DFT (r2SCAN) gives a film, in (100) orientation, of CuHfPd2 (~8 Å slab cut parallel to {110} of the tetragonal parent structure, with Li occupying the outermost Cu sites) a work function φ of 3.93 eV. hybrid DFT (HSE06) predicts that the (10-10) AuInY surface (space group #189) (19.8 Å thick layer) (remark: doubtful: it includes the strain energy of another functional's geometry) has a γ_surf of 1.38 J/m2. vdW-DF3-opt1 gives C2InSSc4 (space group #187) (remark: doubtful: it includes the strain energy of another functional's geometry) an E_form of -1.07 eV atom⁻¹. DFT (r2SCAN) predicts that ordered Zr0.5Ti1.5Mn (space group #123) has a unit cell dimension a of 3.009 Å and a lattice parameter c of 10.24 Å. DFT (PBEsol) predicts that the (0001) Ca2IrZn6 surface (space group #164) (11.9 Å thick layer) (remark: doubtful) has an average DOS within approximately ±0.2 eV of the Fermi level of 0.465 states/eV per atom. DFT (r2SCAN) predicts that the Ga_Ge defect (site 5 of 8) in Ge8Si3Sn3 (space group #8) (1 out of 16) has a unit cell dimension a of 13.63 Å, a lattice parameter b of 4.072 Å, a lattice parameter c of 12.41 Å, a mean dopant-site bond length (CN = 4) of 2.460 Å and a change in cell volume per atom of -0.180 %. r2SCAN+rVV10 predicts that Ni substituting for Ga in zinc-blende GaSb (space group F-43m) (1 in 16) (remark: doubtful: the moment doesn't fit the electron count, so bands are partly filled on this k-mesh) has a net μ_spin per cell of 1.889 μ_B and a maximum atom-resolved spin moment of 0.881 μ_B. hybrid DFT (HSE06) predicts that the In_Ge defect in GeNi5Si (space group #123) (1 out of 4) has an average DOS within approximately ±0.4 eV of the Fermi level of 0.254 states/eV per atom.